Simulation summary

monoclinic Sr2Y2Se5 [C2/m] was studied in r²SCAN, where its density equals 4.50 g/cm³, its energy above competing phases equals 27 meV/atom and its cohesive energy equals 4.99 eV/atom.

Within r2SCAN+U, tetragonal Cu2CrO5 [I41/a] is found to have a shear modulus of 44 GPa and a Young's modulus of 114 GPa.

Within r2SCAN+rVV10, tetragonal LaYNiS5 [P4/nmm] is found to have an energy of formation of -1.5 eV per atom.

Within r2SCAN+rVV10, tetragonal Ca8FeBi3ON2 [P4/mmm] is found to have a bulk modulus of 58 GPa.

Within r²SCAN, monoclinic CeFeC2 [Cc] is found to have an energy of formation of -0.2 eV per atom.

Within r²SCAN, orthorhombic LuAl3O6 [Pna21] is found to have a density of 5.64 g/cm³, an energy above competing phases of 121 meV/atom and a cohesive energy of 6.57 eV/atom.

Within r2SCAN+rVV10, the (010) surface of BiAuSe2 [C2/m] is found to have a surface energy of 0.3 J/m².

Within r²SCAN, orthorhombic CuGaAl2O5 [Pnma] is found to have an energy of formation of -2.5 eV per atom.

MoAgSbS [P63mc] was studied in r2SCAN+rVV10, where its net moment equals 0.0 μB per atom.

triclinic Cs14(Te3)(PO4)4 [P1] was studied in HSE, where its calculated band gap equals 1.6 eV.

monoclinic AlRuO3 [Pc] was studied in r²SCAN, where its net moment equals 0.0 μB per atom.

HfZr3W2Re6 [P3m1] was studied in the RPA on the bulk modulus (on r2SCAN's orbitals), where its bulk modulus by the RPA equals 254 GPa.